Computed values

* pyrochlore calcium pyrotantalate, ε_[111] = -4.5%, uniaxial: MS0 theoretical direct gap Eg,dir 2.446 eV
* rhombohedral RaSrO2 in R-3m, #166: PET-MAD-S 1.6+D3(BJ) (machine-learned potential) volume 20 Å^3/atom